Simulation summary

Pb4SSeTe2 in P4/mmm | r²SCAN | volume: 32 Å³ per atom
intermetallic TiNb3Li4 in Im-3m | PBEsol | volume: 15 Å³ per atom